DFT results

r²SCAN run on tetragonal AgCuPS4 (space group I-4), -1.5% biaxial strain in the (001) plane finished: volume = 21.4 Å³ per atom
HSE06 run on tetragonal Ta4Pt5Pd (space group P4/mmm) finished: volume = 15.9 Å³ per atom
PBEsol run on rhombohedral YPd4Cu2Si (space group R-3m) finished: volume = 14.9 Å³ per atom
PET-OMat-S (machine-learned potential) run on LaY2ScP4 (space group Imma), Imma order with 46% unlike pairs finished: volume = 23.1 Å³ per atom
r²SCAN run on tetragonal Ni2FeCo (space group I-4m2) finished: volume = 10.9 Å³ per atom
r2SCAN+rVV10 run on orthorhombic AgNCO (space group Cmcm) finished: volume = 14.3 Å³ per atom
PET-MAD-S 1.6+D3(BJ) (machine-learned potential) run on GaSCl (space group P3m1) finished: volume = 23.4 Å³ per atom
PET-OMAD-S (machine-learned potential) run on orthorhombic Ti5In3 (space group Cmmm) finished: volume = 18.0 Å³ per atom
r²SCAN run on MgAg2TeSe4 (space group Imma), +0.5% biaxial strain in the (010) plane finished: volume = 22.5 Å³ per atom
rev-vdW-DF2 run on rhombohedral Ag2TeCl6 (space group R-3), R3 order with 67% unlike pairs finished: volume = 25.4 Å³ per atom
PBEsol run on orthorhombic W4VB6 (space group Cmmm) finished: volume = 9.6 Å³ per atom
BEEF-vdW run on orthorhombic In5AlN3Sb3 (space group Amm2) finished: volume = 22.1 Å³ per atom
PBEsol run on Pt3HgIn2 (space group P4/mmm) finished: volume = 17.4 Å³ per atom
PBEsol run on tetragonal Na2HgGeS4 (space group I-42m) finished: volume = 25.0 Å³ per atom
r²SCAN run on monoclinic K4In4Po3Te (space group Cm) finished: volume = 38.8 Å³ per atom
OFR2 run on tetragonal AgZnSbO4 (space group I-4) finished: volume = 15.8 Å³ per atom